| crystal | system | method | remark | result |
|---|---|---|---|---|
| near-interface Si dangling bond with one Ge and two Si back-bonds under HfO$_{2}$/SiO$_{2}$ on Si-strained Si$_{0.75}$Ge$_{0.25}$(001) | 0.4 Å into the Si0.75Ge0.25 from interface 1, the upper (001) face of Si0.75Ge0.25 against SiO2, total charge 0, reaction: Si-H + H2O → Si-OH + H2 | r²SCAN+rVV10 | one path at one site in one model; more than one step, with one saddle converged; not checked against measurements | energy of the transition state with respect to a lone neutral passivated site and a free H$_{2}$O molecule 1.11 eV |
| dangling bond of a carbon antisite (top-layer silicon site, bonded to three carbon atoms) near the polar-face 4H-SiC–SiO$_{2}$ interface of model 4 | 0.9 Å into the 4H-SiC from interface 1, the Si face, (0001), of 4H-SiC against SiO2, total charge 0, reaction: C-Cl + H2O → C-OH + HCl | RPBE | one path at one site in one model; an end point may not be fully relaxed; not checked against measurements | energy of the transition state with respect to a lone neutral passivated site and a free H$_{2}$O molecule 3.47 eV; final-state energy minus the summed energies of the separate neutral passivated site and gas-phase H$_{2}$O molecule 1.30 eV |
| SiO$_{2}$ on strained Si$_{0.5}$Ge$_{0.5}$(001), lattice-matched in-plane to Si | Si dangling bond (backed by two Si and one Ge, a centre of the Pb family) near the interface, 0.9 Å into the Si0.5Ge0.5 from interface 1, total charge 0, reaction: Si-F + H2O → Si-OH + HF | HISS | one path at one site in one model; not checked against measurements | energy of the transition state with respect to a lone neutral passivated site and a free H$_{2}$O molecule 1.10 eV; final-state energy minus the summed energies of the separate neutral passivated site and gas-phase H$_{2}$O molecule 0.05 eV |